Computed values

B2GP-PLYP-D3(BJ)//ωB97X-D3(BJ) run on gas-phase dissociation InMe2(dmp) → InMe2 + dmp, dmp: 3-dimethylaminopropyl (remark: not checked against measurements) finished: bond dissociation energy at 0 K = 3.28 eV
B2GP-PLYP-D3(BJ)//ωB97X-D3(BJ) run on the gas-phase dissociation furan → C4H3O (SMILES [c]1ccoc1) + H (remark: not checked against measurements) finished: bond dissociation energy at 0 K = 5.09 eV